the reaction cyclo[CH(Si)CHCHCHCH]* → (Cp)* + Si* on Si-terminated HfSi(210) (axes b < c < a)
functional: optB88-vdW//rev-vdW-DF2
remark: the same calculation in rev-vdW-DF2 missed its lab check; the barrier may be too low, as DFT didn't follow the whole path
barrier height from the adsorbed reactant to the transition state: 0.25 eV

interstitial H near the interface of Al2O3 on Al0.25Ga0.75N(0001), 0.9 Å into the Al0.25Ga0.75N from interface 2, the N face, (000-1), of Al0.25Ga0.75N against Al2O3, bonded to 1 N at charge +1, bonded to 2 Al at charge -1
functional: r2SCAN meta-GGA
remark: one site in one model; the H stays a proton, with its electrons on the stack's own atoms; its depth differs with its charge; the same calculation in HSE06 missed its lab check
spacing of the (q/q−1) and (q+1/q) charge transition levels, U_eff = ε(q/q−1) − ε(q+1/q), at q = 0: -2.65 eV

calcium fluoride (Fm-3m, no. 225), interstitial hydrogen (H_i), net spin 0 μB at charge +1 and 1 μB at charge 0
functional: HISS
remark: one charge is never the lowest (negative U); one vibration describes it poorly; other motions may carry the capture; from an extrapolated curve; such barriers missed their lab check, and real ones can be far lower
Marcus activation energy for hole capture by the defect in charge state 0: 0.00 eV

Re-doped InGaZnO4 (R3m, 11.1% of Ga sites substituted, 1.4×10²¹ cm⁻³), crystal with Ga and Zn in separate layers, periodic array of neutral dopants, at the undoped r2SCAN lattice, site symmetry m, no spin-orbit coupling
functional: TASK on r2SCAN geometries
remark: not checked against measurements; another form is close in energy, and other methods may prefer it; one dopant per cell can't show mixed charge states
number of delocalized host-band carriers per dopant atom: 0.00